Calculated properties

- C15 LaPt$_{2}$, r2SCAN-relaxed structure: r²SCAN + Boltzmann transport with a constant mean free path (remark: not checked against measurements) transverse orbital magnetoresistance Δρ/ρ at Bλ = 100 T nm (averaged over three axes) 1.6 %, transverse orbital magnetoresistance Δρ/ρ at Bλ = 1000 T nm (averaged over three axes) 63 %, orbital LMR at B × MFP = 100 T nm (mean of three axes) 0.61 %, orbital LMR at B × MFP = 1000 T nm (mean of three axes) 13 %
- CH3CH(CH3)NC(CH3)NC(CH2)CH3 adsorbed on Cu(111): rev-vdW-DF2 q$_{Bader}$(ads) -0.46 e, ΔΦ$_{ads}$ at an area of 1.41 nm² per adsorbate -1.18 eV, harmonic ν$_{max}$ of the adsorbate 3105 cm^-1
- gas-phase dissociative ionization e⁻ + SiCl3(acac) → SiCl3 + acac⁺ (rearranged) + 2 e⁻, acac: acetylacetonato: PBE0-D3(BJ)//ωB97X-D3(BJ) (remark: not checked against measurements) 0 K thermochemical threshold energy 12.35 eV
- monoclinic hafnia in P2$_{1}$/c, $\mathrm{Zr_{Hf}}$ center, overall spin moment 0 μB when the defect charge is 0, 1 μB when it is -1: r²SCAN (remark: one charge would lose its carrier to a band; such values missed their lab check) E$_{rel}$ (q = 0, from the q = -1 geometry) 0.59 eV, Huang-Rhys parameter for charge state 0, from the relaxed geometry of charge state -1 11, effective vibrational energy ħΩ of the charge 0 state along the 0/-1 configuration coordinate 40 meV, effective vibrational energy ħΩ of the charge -1 state along the 0/-1 configuration coordinate 24 meV
- single Ca atom on freestanding monolayer 1H-WSe$_{2}$ with a V_W defect: RPBE on r²SCAN+rVV10 geometries (remark: the same calculation in r2SCAN+rVV10 missed its lab check) binding energy at the global-minimum site with respect to the free atom, positive if bound 4.72 eV, energy at the penetration transition state, referenced to the free atom -2.45 eV, energy change from an adatom on the pristine sheet to the most stable site -4.66 eV, energy relative to an adatom on the pristine sheet at the transition state for passing through -2.40 eV
- Pt in place of one Si atom 5.3 Å below the Si-terminated ZrSi2(021) surface, axes c < a < b: r²SCAN+rVV10 on rescaled rev-vdW-DF2 geometries (remark: the same calculation in rev-vdW-DF2 missed its lab check on pure metals) E$_{f}$(Pt_Si) with respect to solid Pt and Si -0.09 eV
- conversion of the ring species cyclo[CH$_{2}$CH$_{2}$CH$_{2}$CHCH]* to cyclo[CH$_{2}$CH$_{2}$CHCHCH]* with release of H* onto Mo(110): optB88-vdW//rev-vdW-DF2 (remark: the same calculation in rev-vdW-DF2 missed its lab check) forward barrier E$_{a}$,fwd, referenced to the adsorbed reactant 0.44 eV, transition-state energy referenced to the vapor-phase reactant -1.29 eV
- hydrogenated amorphous silicon carbonitride (SiCN:H) with 39% H (modelled as Si36N22C28H54), reaction Si-N + H2O → Si-OH + H-N of one molecule with one Si-N bond, at one 1.79 Å bond picked for a low product, with the attacked Si bonded to 4 N, and the leaving N to 3 Si at angles of 112° and 127° to the bond: transition-state theory on r²SCAN+rVV10 (remark: not checked against measurements; the glass is a bond-switching model; no tunnelling or back reaction) common logarithm of the preexponential factor A in s⁻¹ (T = 25 °C, zero-point contribution included) 14.2, log10 rate coefficient (s⁻¹, molecule already at the bond, 400 °C) 5.5, decadic logarithm of the rate in s⁻¹, normalised per bond, with the dissolved molecules in equilibrium with 1 bar of gas at 400 °C -11.7, common logarithm of the preexponential factor A in s⁻¹ (T = 400 °C, zero-point contribution included) 13.6, log10 rate coefficient (s⁻¹, molecule already at the bond, 900 °C) 8.8, decadic logarithm of the rate in s⁻¹, normalised per bond, with the dissolved molecules in equilibrium with 1 bar of gas at 900 °C -4.6
- amorphous InGaZnO4 (cooled at 270 K/ps), O atom (bonded to 2 In and 2 Ga; 2.82 Å from the defect) at interstitial H (charge -1; as a hydroxyl; nearest metals In at 2.6 Å, In at 2.7 Å, Ga at 2.8 Å, In at 2.8 Å and In at 3.0 Å): HSE06 on r²SCAN geometries (remark: such values missed their lab check; a learned potential made the glass; metals trap two of the electrons, and in HSE06 such forms are almost never as stable as charge +1; includes a lasting rearrangement of the glass) ¹⁷O QCC (C_Q) 4.84 MHz
- elementary step COOH* + * → CO* + OH* on Si-terminated Mo$_{3}$Si(110): rev-vdW-DF2 (remark: the saddle is mainly another motion than the bond's breaking) breaking C-O bond distance at the TS 1.45 Å, absolute value of the transition-state imaginary frequency, frozen slab 96 cm^-1, net atomic Bader charges summed over the adsorbate in the transition state -0.57 e, change in forward activation energy on including zero-point energy -0.05 eV
- amorphous ZrSiO4, reaction Si-O + H2O → Si-OH + H-O of one molecule with one Si-O bond, at one 1.62 Å bond picked for a low product, with the attacked Si bonded to 4 O, and the leaving O to 1 Si and 2 Zr at angles of 90° and 171° to the bond: r²SCAN+rVV10 (remark: barely checked against measurements; a learned potential made the glass; other bonds change too; probably about 0.2 eV too low, to judge by coupled cluster on molecules; the search is unsure in glasses with a metal; includes the molecule's move from another atom, where it may react more easily; the attacked bond doesn't fully break; a higher saddle may lie on the way) activation energy E$_{a}$ from the lowest-energy pre-reaction state at the bond 0.93 eV
- a free-standing (100) film of 6 cation layers cut from rock salt (Fm-3m) ZnO, bare: LDA on r²SCAN+rVV10 geometries (remark: not checked against measurements) γ$_{surf}$ (mean of both faces) 0.97 J m-2, excess energy over wurtzite bulk (P63mc) 399.6 meV per cation, energy of the crystal that it was cut from relative to the bulk wurtzite (P63mc) phase 216.6 meV per cation, abs. face-to-face vacuum-level offset 0.01 eV
- 2H-aluminum nitride, $\mathrm{As_{N}}$ center, charge state 0: r²SCAN (remark: such values missed their lab check, which had only other elements) mean initial-state Al 2p binding energy shift of 3 atoms at 2.2 Å from the defect centre, relative to the pristine crystal -0.23 eV, Al 2p initial-state CLS (binding-energy scale, perfect-crystal reference) of one atom at a distance of 2.3 Å from the defect centre -0.05 eV, Al 2p initial-state CLS (binding-energy scale, perfect-crystal reference) of one atom at a distance of 3.1 Å from the defect centre 0.34 eV
- molybdenite (molybdenum disulphide) in P6$_{3}$/mmc, $\mathrm{H_{i}}$ center, 2H polytype, at the measured lattice, charge 0, Cs symmetry, local vibrational mode: the 3rd highest of 3, a bend or wag of H across its bond to S: PBEsol harmonic frequency 435 cm^-1
- substitutional N at the O site in a-InGaZnO with In:Ga:Zn = 3:1:1, q = -1, nitride configuration, d(N–Ga) = 2.00 Å, d(N–In) = 2.13, 2.15, 2.15 Å: r²SCAN (remark: a learned potential made the glass) highest defect-mode frequency in the harmonic, fixed-host approximation 654 cm^-1, Bader effective charge of that N -1.55 e
- silanol-terminated alpha-quartz SiO$_{2}$ (0001) surface, 9.7 OH nm⁻², all geminal, etch step (*O)2Si(OH)2 + HF(g) + NH3(g) → (*O)SiF(OH)2 + *OH + NH3(g) (HF breaking the Si-O back bond, with NH3 as the proton's relay), surface unit cell of 1.44 nm²: ωB97M-V//r²SCAN+rVV10 (remark: not checked against measurements) coadsorption energy of the two molecules before reaction (negative = bound) -1.05 eV, energy of reaction between the separated reactants and the separated products 0.51 eV, reaction energy from the separated reactants to the separated products, at the best site found -0.23 eV, energy of reaction from the isolated reactants to the adsorbed products, without desorption -0.08 eV
- O2 adsorbed on Ru(10-15) precovered with 5.9 C2H5 per nm², 1.35 nm² cell: rev-vdW-DF2 (remark: this method missed its lab check on clean surfaces; it may split as it lands; the layer has a lower arrangement that the search missed; the search may have missed a lower arrangement of the layer) adsorption energy ΔE$_{ads}$ (exothermic negative) -2.10 eV
- chlorine interstitial (Cl_i) in amorphous In-Zn oxide with In:Zn = 2:1, at a site where it rests at charge -1 as a chloride ion, with Cl bonded to Zn at 2.38 Å, Zn at 2.39 Å, In at 2.67 Å, Fermi level at the conduction band minimum, against ½Cl2: DD-PBE0 (remark: a learned potential made the glass; not checked against measurements; one site in one model; includes a lasting rearrangement of the glass) defect formation energy, q = -1 -0.32 eV
- beta-gallium(III) oxide, vacancy on the O sublattice, O_3c site (two Ga_tet neighbors), charge 0, 1E20 defects/cc, directional avg.: PBEsol (partly with r²SCAN force constants) + T-matrix and Boltzmann transport (remark: the same calculation in r2SCAN missed its lab check; a lower structure may have been missed; this charge state may not be the stable one) phononic thermal conductivity k$_{ph}$ at 200 K 23.9 W m⁻¹ K⁻¹, phononic thermal conductivity k$_{ph}$ at 400 K 11.2 W m⁻¹ K⁻¹, phononic thermal conductivity k$_{ph}$ at 600 K 7.43 W m⁻¹ K⁻¹
- disordered RuO2 layer on Ru(0001), with 3.8 OH per nm² (a model of ruthenium's native oxide), reaction [C6H5N]H* + Hf(NMe2)4 → [C6H5N]Hf(NMe2)3* + HNMe2 (Hf(NMe2)4 = tetrakis(dimethylamido)hafnium) at a full inhibitor layer of aniline (bound by aniline + OH* → C6H6N* + H2O; 3.8 per nm²), less one molecule per cell,, 1.57 nm² cell, gas at 10 Pa: transition-state theory on rev-vdW-DF2//r²SCAN+rVV10 (remark: not checked against measurements; its electronic state is in doubt; one patch of a glass that a learned potential made; with estimated vibrations) log10(net TOF / s⁻¹) at 150 °C, without competing reactions -9.2, log10(net TOF / s⁻¹) at 250 °C, without competing reactions -8.5, log10(net TOF / s⁻¹) at 350 °C, without competing reactions -7.9
- surface reaction Ti(NH)F$_{2}$_ads → Ti(NH)F_ads + F_ads on TiN(100), N/Ti termination: harmonic transition-state theory on r²SCAN+rVV10//rev-vdW-DF2 (remark: the same calculation in rev-vdW-DF2 missed its lab check on barriers) log10 of the forward rate coefficient in s⁻¹ at 200 °C -7.0, log10 of the forward rate coefficient in s⁻¹ at 300 °C -3.6, log10 of the forward rate coefficient in s⁻¹ at 400 °C -1.2, log10 of the reverse reaction rate per site in s⁻¹ at unit coverages and 300 °C 3.3
- a-In-Ga-O (cation ratio In:Ga = 3:1), O atom (bonded to 3 In and 1 Ga at 1.85 to 2.35 Å), defect-free, melt-quenched sample 1: r²SCAN with semicore states (remark: such values missed their lab check; a learned potential made the glass) ¹⁷O QCC (C_Q) -3.24 MHz
- pair of neutral Si and Tl atoms in vacuum, state: lowest found, energy reference: free atoms: scalar-relativistic CCSD(T) (remark: not checked against measurements; lacks spin-orbit coupling, which matters here) V(r = 1.6 Å) 10.23 eV, V(r = 1.8 Å) 3.594 eV, V(r = 2 Å) 0.618 eV, V(r = 2.2 Å) -1.088 eV, V(r = 2.4 Å) -1.820 eV
- corundum (aluminum oxide), $\mathrm{N_{O}}$-$\mathrm{V_{Al}}$ pair, charge -3, spin 1/2, about C1 symmetry, nucleus: N with 3 Al at 1.82 to 1.89 Å, part of the defect and with the most spin: r²SCAN on HSE06 geometries (remark: in a test radical the isotropic part was over 25% off the all-electron value) ¹⁴N isotropic hyperfine coupling constant 47.6 MHz, b(¹⁴N) in A∥ = a + 2b 40.3 MHz
- bulk solid phase of LaF$_{3}$ in P-3c1, etch reaction LaF3(s) + 2 HI(g) → LaFI2(g) + 2 HF(g): r²SCAN+rVV10 overall reaction energy, normalized per atom removed 4.62 eV
- monoclinic ZrO$_{2}$(-111), hydroxylated (4.5 bridging OH per nm²), inhibitor layer of bis(dimethylamino)dimethylsilane (bound by SiMe2(NMe2)2 + H* → SiC4H12N* + C2H7N), in-plane cell area 1.33 nm², areal density of 0.8 molecules/nm²: r²SCAN+rVV10 highest occupied level of the slab relative to vacuum -6.00 eV, slab CBM vs. vacuum -1.59 eV
- single Ru adatom on Co(0001) with 0.25 ML Ag substituted into the top layer: RPBE (remark: the added element's arrangement is assumed) nearest-neighbor Co distance at the saddle point of the minimum-barrier hop 2.24 Å, h$_{TS}$ of the easiest hop (zero at the clean surface's outermost atom) 1.22 Å, QTAIM (Bader) charge at the saddle point of the lowest-barrier hop -0.02 e, absolute Hirshfeld spin moment of the adatom at the saddle point of the easiest hop 2.28 Bohr magnetons
- In-Ga-Zn oxide (amorphous, 3:2:1 metal atomic ratio), O atom (neighbours Ga at 1.87 Å (which has 4 O), Ga at 1.92 Å (4 O), Ga at 1.92 Å (4 O); 2.65 Å from the defect) at an O vacancy holding one H (charge +1; as H on metal; the missing O was bonded to 2 In and 2 Ga; nearest metals Ga at 2.1 Å, In at 2.2 Å, In at 2.2 Å, Ga at 2.4 Å and In at 3.5 Å): r²SCAN (remark: such values missed their lab check; a learned potential made the glass) ¹⁷O QCC (C_Q) 4.85 MHz, η$_{Q}$ 0.09
- Si(100)-(2×1), with one H on each dimer atom, reaction Si-H* + Hf(NEtMe)4 → Si-Hf(NEtMe)3* + HNEtMe (Hf(NEtMe)4 = tetrakis(ethylmethylamido)hafnium), 1.18 nm² cell, gas at 10 Pa: transition-state theory on rev-vdW-DF2//r²SCAN+rVV10 (remark: this method missed its lab check on sticking probabilities; crowded by its periodic images) log10(net TOF / s⁻¹) at 150 °C, without competing reactions -3.3, log10(net TOF / s⁻¹) at 250 °C, without competing reactions -3.6, log10(net TOF / s⁻¹) at 350 °C, without competing reactions -3.8, log10(net TOF / s⁻¹) at 450 °C, without competing reactions -3.9
- fluorosilicate glass (SiOF) with 7% F (modelled as Si36F8O68), one NH3 molecule, at one cell's bottleneck, centred 2.37 Å from the nearest atom of the undisturbed glass, closest contact H to F 1.89 Å: PBE0-D3(BJ) on r²SCAN+rVV10 geometries (remark: not checked against measurements; the glass is a bond-switching model) gas permeation barrier, taken as the maximum insertion energy along the easiest path through the glass with respect to the free gas 0.01 eV, diffusion barrier (highest point on the lowest-barrier path through the glass, relative to the lowest-energy site) 0.65 eV
- surface reaction CH$_{2}$C_ads → CH$_{2}$_ads + C$_{ads}$ on Si-terminated WSi$_{2}$(112) in the tetragonal phase: RPBE//rev-vdW-DF2 (remark: the surface itself rearranges; the saddle has no imaginary mode on a rigid slab; the saddle is mainly another motion than the bond's breaking) forward barrier E$_{a}$,fwd, referenced to the adsorbed reactant 1.19 eV
- a stack of MoS2, MoS2 and WS2 (bottom to top) in AbA BcB CaC stacking, sites lettered from the bottom, anions in capitals, strained to a common lattice: r²SCAN+rVV10 (remark: not checked against measurements) net electron transfer from layer 1 to the overlying layer 2 1.68 ×10¹² cm⁻², net electron transfer from layer 2 to the overlying layer 3 0.77 ×10¹² cm⁻²